A Zn atom (bonded to 4 O; 3.68 Å from the defect) at interstitial H (charge +1; as a hydroxyl; nearest metals In at 2.5 Å, Zn at 2.6 Å, Zn at 2.8 Å, Ga at 2.9 Å and Zn at 3.2 Å) in InGaZnO$_{4}$ in a low-density amorphous state at 5.53 g/cm³ was studied in r2SCAN meta-GGA (remark: such values missed their lab check; a learned potential made the glass), where its ⁶⁷Zn quadrupolar coupling constant C_Q equals -26.3 MHz and its η (EFG) equals 0.88.
wurtzite GaN alloyed with Li and Hf at 4.17% and 8.33% of the cation sites, respectively (unstressed, disorder represented by a single Ga$_{42}$Hf$_{4}$Li$_{2}$N$_{48}$ quasirandom cell) was studied in HSE06 hybrid DFT (remark: not checked against measurements), where its a lattice parameter equals 3.221 Å and its c-axis lattice constant equals 5.199 Å.
hexagonal SiC (4H, P6₃mc) with 1.3×10²¹ Bi atoms/cm³ occupying 2.78% of the C positions (ordered array of neutral impurities on hexagonal (h) sites, 4 nearest-neighbor Si, pure host's r2SCAN lattice, local symmetry 3m, spin-orbit coupling neglected) was studied in LAK on r2SCAN geometries (remark: not checked against measurements; another form is close in energy, and other methods may prefer it; its carriers are neither clearly free nor bound; the valence band edge is ill-defined), where its calculated mean energy of the lowest minority-spin impurity band in the gap (above the valence band edge) equals 0.34 eV, its calculated bottom of the lowest minority-spin impurity band in the gap (above the valence band edge) equals 0.10 eV, its calculated top of the lowest minority-spin impurity band in the gap (above the valence band edge) equals 1.03 eV, its filling fraction of the lowest-lying minority-spin impurity band within the gap equals 100 %, its share on Bi of the lowest minority-spin impurity band in the gap equals 30 % and its fraction of the lowest minority-spin in-gap impurity band localized on the neighbors of Bi equals 15 %.
the gas-phase ion-pair formation e⁻ + ZrMeCl3 → ZrMeCl2⁺ + Cl⁻ + e⁻ was studied in ωB97M-V//ωB97X-D3(BJ) (remark: not checked against measurements), where its thermochemical reaction threshold ΔE(0 K) equals 8.83 eV.